At the GGA-PBEsol level, Ag2CdSiSe3Te (Cm, #8) (-1.5% biaxial strain in the (100) plane) (remark: without LO-TO splitting) shows a top optical phonon of 402 cm⁻¹.
At the SCAN+rVV10 level, Sb4AlP4As (I-4m2, #119) (on the lattice of In4AlP4As) (remark: doubtful) shows a density of states within about 0.2 eV of the Fermi level of 0.390 states/eV per atom.